Simulation summary

With r2SCAN with semicore states, we obtain for an O atom (bonded to 4 Ga at 1.93 to 2.10 Å) in Ga2O3 in the amorphous state (non-defective cell, melt-quench realization 7) (remark: such values missed their lab check; a learned potential made the glass) a ¹⁷O C_Q of -1.81 MHz.